r²SCAN+rVV10 predicts that a superlattice of alternating (111) layers of perovskite SrTiO3 and BaTiO3 (alternating slabs of 1 and 3 cation planes, no applied stress, R3m, pseudocubic basis (a ≤ b ≤ c)) (remark: this method missed its lab check; the cell is polar, so this may be a frozen ferroelectric's response; omits the quantum motion that keeps real SrTiO3 non-polar) has a proportion of the ionic dielectric response along a arising from the soft phonon of 0.29 and a Δε_soft/ε_ion along b of 0.29.